Compound  Theory  Remark  Harmonic Gibbs free energy of adsorption at 10 Pa and 200 °C [eV]  Harmonic Gibbs free energy of adsorption at 10 Pa and 300 °C [eV]  Harmonic Gibbs free energy of adsorption at 10 Pa and 400 °C [eV]
SiH2F2 on the Mo/Si-terminated (110) surface of tetragonal MoSi2  RPBE//rev-vdW-DF2  the same calculation in rev-vdW-DF2 missed its lab check on binding energies  0.62  0.87  1.11
MoCp(CO)2(NO) adsorbed on Mo(111)  r2SCAN+rVV10//rev-vdW-DF2  the same calculation in rev-vdW-DF2 missed its lab check on binding energies  -4.72  -4.38  -4.05